Calculated properties

[r²SCAN] Ti2Al3Ag3 (Pm, #6) (remark: doubtful: the cells may differ in a second way, such as a distortion that only some of them made, so their differences needn't come from the stated change): formation energy = -0.16 eV/atom
[PBEsol] In3SeS (P2/m): volume = 24.9 Å³/atom
[MACE-MPA-0 (machine-learned potential)] ScInBiO2 (I4mm, #107), +2.4% biaxial strain in the (001) plane, other dimensions held: lowest optical phonon at the zone centre (negative if imaginary) = -25.89 cm⁻¹
[PBEsol] Lu2S2Se (Immm, #71): mean electron effective mass = 0.35 m_e